1. MgBaNa2P2O8 [P-3, no. 147]: DD-RSH-CAM calculated width of the largest electronic gap close to EF 9.580 eV, calculated E_gap (HOMO-LUMO) 9.580 eV
2. HgCdSeTe [P-4m2, no. 115], sulfur dopant on a tellurium site (S_Te) (next to 4 Hg), substituted fraction x = 1/8: HSE06 calculated width of the largest electronic gap close to EF 0.508 eV, calculated E_gap (HOMO-LUMO) 0.508 eV
3. Sb6S2Se4Te3 [P1]: GW (G₀W₀@r2SCAN) calculated width of the largest electronic gap close to EF 0.440 eV, calculated E_gap (HOMO-LUMO) 0.440 eV
4. Be2Cu4Sn2PS7 [Cm], far pair: HSE06 calculated width of the largest electronic gap close to EF 0.752 eV, calculated E_gap (HOMO-LUMO) 0.000 eV
5. Al4NP2As [Pmm2], In substituting for Al (site 2 of 4), 1 in 16: BEEF-vdW calculated width of the largest electronic gap close to EF 0.701 eV, calculated E_gap (HOMO-LUMO) 0.701 eV
6. Al2In3Sc3N8 [P3m1, no. 156]: evGW0@r2SCAN calculated width of the largest electronic gap close to EF 2.716 eV, calculated E_gap (HOMO-LUMO) 2.716 eV
7. BaN3Cl [P21/m, no. 11], neutral argon in an interstitial position (Ar_i), calculated in a cell of 30 atoms: B1WC calculated width of the largest electronic gap close to EF 5.437 eV, calculated E_gap (HOMO-LUMO) 5.437 eV
8. glaserite-type Ru2NaRb3O8, neutral vacant rubidium site (Va_Rb) (6-fold site), calculated in a cell of 42 atoms: r2SCAN calculated width of the largest electronic gap close to EF 0.985 eV, calculated E_gap (HOMO-LUMO) 0.000 eV
9. UBaSi2O8 [Cmcm, no. 63], indium dopant on a silicon site (In_Si), substituted fraction x = 1/4: HSE06 calculated width of the largest electronic gap close to EF 2.756 eV, calculated E_gap (HOMO-LUMO) 0.767 eV, net spin magnetization integrated over the cell 1 Bohr magnetons, maximum local spin moment 0.347 Bohr magnetons
10. Cd6STe5 [C222], neutral S-on-Te antisite (site 1 of 3), 24-atom cell: HSE06 calculated width of the largest electronic gap close to EF 1.317 eV, calculated E_gap (HOMO-LUMO) 1.317 eV
11. CrMgO4 [C2/m, no. 12], neutral vacant oxygen site (Va_O) (site 2 of 5), calculated in a cell of 24 atoms: HSE06 calculated width of the largest electronic gap close to EF 2.731 eV, calculated E_gap (HOMO-LUMO) 2.731 eV, net spin magnetization integrated over the cell 2 Bohr magnetons, maximum local spin moment 1.548 Bohr magnetons
12. NbLi2O3 [C2/m, no. 12], vanadium dopant on a niobium site, substituted fraction x = 1/6: DD-r2SCANH (remark: doubtful) calculated width of the largest electronic gap close to EF 2.361 eV
13. GeS2 [P42/nmc], V substituting for Ge, 1 in 8: DSH calculated width of the largest electronic gap close to EF 2.331 eV, calculated E_gap (HOMO-LUMO) 2.331 eV, net spin magnetization integrated over the cell 1 Bohr magnetons, maximum local spin moment 1.125 Bohr magnetons; vs measured: undoped GeS2 (phase not stated): band gap = 3.4 eV
14. CdPbNa2Cl6 [R3, no. 146], neutral vacant sodium site (Va_Na) (site 1 of 2), calculated in a cell of 30 atoms: HSE06 calculated width of the largest electronic gap close to EF 3.737 eV, calculated E_gap (HOMO-LUMO) 0.345 eV, net spin magnetization integrated over the cell 1 Bohr magnetons, maximum local spin moment 0.196 Bohr magnetons
15. RbTlIn2Cl4 [P2/m], Na substituting for Rb, 1 in 4: RS-DDH calculated width of the largest electronic gap close to EF 3.667 eV, calculated E_gap (HOMO-LUMO) 3.667 eV
16. Zn4S2SeTe [Pmm2, no. 25], neutral sulfur-on-tellurium antisite (S_Te), calculated in a cell of 32 atoms: r2SCAN calculated width of the largest electronic gap close to EF 1.702 eV, calculated E_gap (HOMO-LUMO) 1.702 eV